Crystal; System; Method; Remark; BE(Cl 2p3/2) relative to E_vac of the surface prior to adsorption (single-line experimental calibration) [eV]
amorphous HfO2 with 6.7 OH groups/nm²; "Cl atom (in Cl4Ta; bonded to Ta; accepting an H bond from O) of the adsorbed product of the step O-H* + TaCl5 → O-TaCl4* + HCl, adsorbed at an areal density of 0.84/nm²"; HSE06 ΔSCF on r2SCAN+rVV10 geometries; "its lab check passed, but had no case like this; one small patch, and a learned potential made the glass; the product may have lower forms"; 202.77